Computed values

Task: estimate the r2SCAN+rVV10 result for a surface Mo atom (bonded to 10 Mo, and to 2 C of the adsorbate; 0.1 Å above the adsorbate-free surface's top heavy atom) beside intact adsorbed 2,2,6,6-tetramethyl-3,5-heptanedione (enol) on clean (110) surface of molybdenum (areal coverage of 0.65 per square nanometer).
Answer: shortest bond length Mo-Mo 2.63 Å, longest bond length Mo-Mo 3.20 Å, shortest bond length Mo-C (to the adsorbate) 2.19 Å and longest bond length Mo-C (to the adsorbate) 2.44 Å